First-principles data

Ca4AsCl5 (space group Cmmm, No. 65); r²SCAN with independent particles and HSE06's gap, at 589 nm; double refraction at 589 nm (if that is longer than the direct-gap wavelength) 0.030; refractive index at 589 nm (for photon energies below the direct gap) 1.98
FePSe (space group P21/c, No. 14), temperature: 300; Boltzmann equation in PET-MAD, on a structure that the potential relaxed and DFT didn't; κ_C/(κ_P + κ_C) at 300 K (phonon BTE, ML potential) 0.0 %; 4ph share of the total scattering rate of heat-carrying phonons at 300 K (phonon BTE with an ML potential) 2 %; MFP below which phonons contribute 50% of κ_lat at 300 K (ML potential, BTE) 89.3 nm
La2Bi3Te3I9 (space group Cm, No. 8); HSE06 with spin-orbit coupling; E_g^dir − E_g (HSE06+SOC) 0.04 eV
ZrGeTe3Se (space group Pmn21); r²SCAN+rVV10; mass density 5.64 g/cm3; E_hull (compound itself excluded from the hull) 23 meV/atom; E_coh per atom 4.06 eV per atom